- Fe (space group I4/mmm, No. 139), (001) in-plane biaxial strain of -1%: SCAN net magnetic moment μ 0.00 Bohr magnetons per atom [expt.: Fe (bct, I4/mmm): saturation moment per atom = 2.2 μB (40 K, 0.8 nm film on MgO(001), Au capped, polarised neutron reflection)]
- GaAlCo2Ag2O6 (space group Pmm2, No. 25), (001) in-plane biaxial strain of +2.4%: GGA-PBEsol (remark: not the ground state) net magnetic moment μ 0.52 Bohr magnetons per atom
- VGa3 (space group Pm-3n), at 15 GPa: WC (remark: not the ground state) net magnetic moment μ 0.11 Bohr magnetons per atom
- AuCoFeCu (space group Pmm2, No. 25), (001) in-plane biaxial strain of -1.6%: GGA-PBE net magnetic moment μ 1.14 Bohr magnetons per atom
- CrAuO2 (space group R-3m, No. 166): GGA-PBE net magnetic moment μ 0.75 Bohr magnetons per atom
- FeVP2S6 (space group C2, No. 5): rVV10 net magnetic moment μ 0.10 Bohr magnetons per atom
- V3NbO8 (space group Cmmm, No. 65), strained +2.25% in shear between [001] and [010]: GGA-PBEsol net magnetic moment μ 0.33 Bohr magnetons per atom
- Ti2Na2Sb2O (space group I4/mmm, No. 139): DFT-LDA net magnetic moment μ 0.00 Bohr magnetons per atom
- BiMnS3 (space group C2/m, No. 12): r²SCAN net magnetic moment μ 0.00 Bohr magnetons per atom
- Zn2Ni7CoLa2 (space group P-6m2, No. 187): GGA-PBE net magnetic moment μ 0.15 Bohr magnetons per atom
- PbVO2S (space group P4/mmm): r²SCAN net magnetic moment μ 0.21 Bohr magnetons per atom
- Ni2BaSi2O8 (space group P-3m1, No. 164): r²SCAN net magnetic moment μ 0.00 Bohr magnetons per atom
- MnZnTe2 (space group Pmmm, No. 47), (010) in-plane biaxial strain of +1.5%: GGA-PBEsol net magnetic moment μ 0.00 Bohr magnetons per atom
- AgCo3 (space group Pmmm, No. 47), under biaxial strain of +3% in the (001) plane, other dimensions fixed: r²SCAN net magnetic moment μ 1.45 Bohr magnetons per atom
- FeMg3B8 (space group Cmmm, No. 65), (001) in-plane biaxial strain of +1.5%: GGA-PBE net magnetic moment μ 0.14 Bohr magnetons per atom
- Ni9Pt2Fe (space group P4/mmm, No. 123): DFT-LDA net magnetic moment μ 0.79 Bohr magnetons per atom
- CaFeCO2 (space group P4/mmm), on the lattice of SrFeCO2: GGA-PBE net magnetic moment μ 0.35 Bohr magnetons per atom
- FeVC (space group P3m1, No. 156), +1.6% strain along the [0001] axis, no transverse cell relaxation: revPBE net magnetic moment μ 0.47 Bohr magnetons per atom
- spinel Cr2FeO4, (001) in-plane biaxial strain of +2%: GGA-PBEsol net magnetic moment μ 0.29 Bohr magnetons per atom [expt.: unstrained Cr2FeO4 (spinel, Fd-3m): saturation moment per atom = 0.11 μB]
- Ba2Mn2Sb3Bi (space group Immm), -1.5% biaxial strain in the (001) plane: GGA-PBE net magnetic moment μ 0.00 Bohr magnetons per atom
- VSnS2Se2 (space group P3m1), +1% biaxial strain in the (0001) plane: DFT-LDA net magnetic moment μ 0.17 Bohr magnetons per atom
- L10 FeNi, uniaxially strained by +0.5% along [100]: DFT-LDA net magnetic moment μ 1.49 Bohr magnetons per atom [expt.: unstrained Fe0.5Ni0.5 (alloy, Fm-3m): saturation moment per atom = 1.56 μB (single crystal, 300 K, disordered, volume magnetization)]
- CrInNa2O4 (space group C2/m, No. 12): GGA-PBE net magnetic moment μ 0.38 Bohr magnetons per atom
- RuTiPb2O6 (space group Pmm2, No. 25): GGA-PBE net magnetic moment μ 0.10 Bohr magnetons per atom